When cesium magnesium fluoride (Cs2Mg3F8) (C2/m, No. 12) is calculated with r²SCAN shifted to the HSE06 gap, the refractive index at long wavelengths is 1.42, the electronic permittivity is 2.02, the refractive index at 589 nm is 1.43, the birefringence at long wavelengths is 0.003, the birefringence at 589 nm is 0.003 and the Abbe number is 95.

We ran r²SCAN shifted to the HSE06 gap + spin-orbit coupling on francium sodium yttrium fluoride (Fr2NaYF6) (Fm-3m, No. 225) and found that its refractive index at long wavelengths is 1.55, its electronic permittivity is 2.39, its refractive index at 589 nm is 1.56, its Abbe number is 79, its onset of direct absorption at 1 per μm is 8.23 eV and its calculated onset above band gap is 0.00 eV.

We ran r²SCAN+U shifted to the HSE06 gap on HLiMnO5S (P21/c, No. 14) and found that its refractive index at long wavelengths is 1.63, its electronic permittivity is 2.65, its refractive index at 589 nm is 1.64, its birefringence at long wavelengths is 0.016, its birefringence at 589 nm is 0.015 and its Abbe number is 68.

When RbTmBeS3 (Cmcm) is calculated with r²SCAN shifted to the HSE06 gap, the refractive index at long wavelengths is 2.09, the electronic permittivity is 4.38, the refractive index at 589 nm is 2.17, the birefringence at long wavelengths is 0.098, the birefringence at 589 nm is 0.119 and the Abbe number is 20.

When VSeCl (C2/m) is calculated with r²SCAN+rVV10 shifted to the HSE06 gap, the refractive index at long wavelengths is 2.67, the electronic permittivity is 7.12, the refractive index at 589 nm is 2.87, the birefringence at long wavelengths is 0.410, the birefringence at 589 nm is 1.156 and the onset of direct absorption at 1 per μm is 1.68 eV.

When beta-InSe (P63/mmc, No. 194) is calculated with r²SCAN+rVV10 shifted to the HSE06 gap, the refractive index at long wavelengths is 2.73, the electronic permittivity is 7.48, the refractive index at 589 nm is 2.98, the birefringence at long wavelengths is 0.175, the birefringence at 589 nm is 0.107 and the onset of direct absorption at 1 per μm is 1.30 eV. When InSe (P63/mmc) is measured, the electronic permittivity is 6.7 (β, in the basal plane, 298 K, Lorentz oscillator reflectance fit).

We ran r²SCAN+U shifted to the HSE06 gap on manganese iron oxide (Mn9Fe4O24) (Cm, No. 8) and found that its refractive index at long wavelengths is 2.41, its electronic permittivity is 5.83, its refractive index at 589 nm is 2.59, its birefringence at long wavelengths is 0.038, its birefringence at 589 nm is 0.054 and its onset of direct absorption at 1 per μm is 2.76 eV.

We ran r²SCAN+rVV10 shifted to the HSE06 gap on rubidium sodium magnesium bromide (Rb3Na3MgBr8) (R-3m, No. 166) and found that its refractive index at long wavelengths is 1.65, its electronic permittivity is 2.72, its refractive index at 589 nm is 1.67, its birefringence at long wavelengths is 0.013, its birefringence at 589 nm is 0.014 and its Abbe number is 37.